Simulation summary

A substrate-free layer, 0.68 nm thick, parallel to the (110) plane of Ir (Fm-3m, no. 225) (slab of 5 atomic layers, ordered N adlayer (9.5 atoms/nm²) on the top surface, 300 K, transport along [001]) was studied in PBEsol + non-self-consistent spin-orbit coupling on rescaled r²SCAN geometries (remark: not checked against measurements; for the clean film: functionals differ widely on its moments), where its fraction of the adsorbate-free film's ballistic conductance along the same lattice direction equals 0.731.